We ran GGA-PBEsol on CuPN2 (I-42d) (+2.4% biaxial strain in the (001) plane) and found that its optical transition energy (median) is 7.173 eV, its ΔE vs. the undeformed cell is 8.553 meV/atom and its ⟨σ∥⟩ (tension positive) is 6.292 GPa.